ZnMgBr2I2 [Pmm2] by MACE-MPA-0+D3(BJ) (machine-learned potential) (remark: without LO-TO splitting) => highest-frequency Γ mode without LO–TO splitting 304 cm-1
NaBiO3 [C2/m] by SevenNet-0 (machine-learned potential) (remark: without LO-TO splitting) => highest-frequency Γ mode without LO–TO splitting 529 cm-1